{"formula": "GaBa3N3", "sg": "P63/m", "case": "(0001)-oriented surface", "xc": "r²SCAN+rVV10", "VBM depth below vacuum [eV]": 2.89}
{"formula": "Zr4As2O13", "sg": "C2", "case": "(20-1)-oriented surface", "xc": "DFT-r2SCAN", "VBM depth below vacuum [eV]": 7.78}
{"formula": "MgTiO3 (magnesium titanate)", "sg": "Ibca", "case": "(111)-oriented surface", "xc": "DFT-r2SCAN", "VBM depth below vacuum [eV]": 6.91}
{"formula": "TiO(NO3)2 (titanyl nitrate)", "sg": "Cmc21", "case": "(110)-oriented surface", "xc": "r²SCAN+U+rVV10", "VBM depth below vacuum [eV]": 8.34}
{"formula": "Ca2SbN3", "sg": "C2/m", "case": "(10-1)-oriented surface", "xc": "r²SCAN+rVV10", "VBM depth below vacuum [eV]": 3.86}
{"formula": "V2Ca4O9", "sg": "P-1", "case": "(10-1)-oriented surface", "xc": "r²SCAN+U", "VBM depth below vacuum [eV]": 6.38}
{"formula": "pyrite-type platinum diphosphide", "sg": "Pa-3", "case": "(100)-oriented surface", "xc": "DFT-r2SCAN", "VBM depth below vacuum [eV]": 5.58}
{"formula": "VO2F·H2O", "sg": "P21", "case": "(001)-oriented surface", "xc": "r²SCAN+rVV10", "VBM depth below vacuum [eV]": 7.80}
{"formula": "ordered PbHf0.8Zr0.2O3", "sg": "R-3", "case": "(0001)-oriented surface", "xc": "DFT-r2SCAN", "VBM depth below vacuum [eV]": 4.90}
{"formula": "AlNi2NaO6", "sg": "C2/m", "case": "(001)-oriented surface, no spin", "xc": "DFT-r2SCAN", "VBM depth below vacuum [eV]": 4.82}
{"formula": "Nb3ScS6", "sg": "P6322", "case": "(0001)-oriented surface", "xc": "DFT-r2SCAN", "VBM depth below vacuum [eV]": 2.45}
{"formula": "AgSrSF", "sg": "P4/nmm", "case": "(102)-oriented surface", "xc": "r²SCAN+rVV10", "VBM depth below vacuum [eV]": 4.23}